compound & symmetry & system & method & remark & conduction band minimum below the vacuum level [eV] \\
\hline
ZrBrCl & - & selenium incorporated on the chlorine sublattice in a sheet, 12.5% Se doping & PBEsol & doubtful & 4.45 \\
InSe2 & C2/m & sheet, 2 layers & HSE03 & - & 4.98 \\